Simulation summary

Calculations on TaNbN₂ (P-6m2) with optB88-vdW yield a lowest optical phonon frequency at Γ (imaginary shown as negative) of 175.9 cm-1.

With GGA-PBEsol, we obtain for chalcopyrite MgSiP₂ a lowest optical phonon frequency at Γ (imaginary shown as negative) of 114.5 cm-1.

With GFN1-xTB (tight binding), we obtain for GeSi₇ (P-43m) (under biaxial strain of -3.6% in the (001) plane, other dimensions fixed) a lowest optical phonon frequency at Γ (imaginary shown as negative) of 66.15 cm-1.

Calculations on RuCoAl₂ (P4/mmm) (under +4.5% shear between [110] and [001]) with GGA-PBEsol yield a lowest optical phonon frequency at Γ (imaginary shown as negative) of 181.6 cm-1.

Calculations on a 2D sheet of TaSe₂ (εxx = +1.5%, other strain components zero, x ∥ shortest lattice vector) with r²SCAN yield a lowest optical phonon frequency at Γ (imaginary shown as negative) of 133.2 cm-1.

With PET-OMat-S (machine-learned potential), we obtain for Ba3Mg2Hf3Bi10 (Amm2) a lowest optical phonon frequency at Γ (imaginary shown as negative) of -36.13 cm-1.

With SevenNet-0 (machine-learned potential), we obtain for ErCoMnSi₂ (I-4m2) (remark: not the ground state) a lowest optical phonon frequency at Γ (imaginary shown as negative) of 121.1 cm-1.

With GGA-PBEsol, we obtain for B3 ZnO (uniaxial strain ∥ [111]: -3%) a lowest optical phonon frequency at Γ (imaginary shown as negative) of 388.2 cm-1.

With GGA-PBEsol, we obtain for cubic SrTiO₃ (under +2.25% shear between [110] and [001]) (remark: doubtful) a lowest optical phonon frequency at Γ (imaginary shown as negative) of -89.31 cm-1.

Calculations on Zn₂AsH (P4/mmm) with GGA-PBE yield a lowest optical phonon frequency at Γ (imaginary shown as negative) of -28.29 cm-1.

With PBE+D3(BJ), we obtain for VSe₂ (P-3m1) (remark: not the ground state) a lowest optical phonon frequency at Γ (imaginary shown as negative) of 147.8 cm-1.

With GGA-PBEsol, we obtain for PtCdSeTe (P4/mmm) a lowest optical phonon frequency at Γ (imaginary shown as negative) of 28.33 cm-1.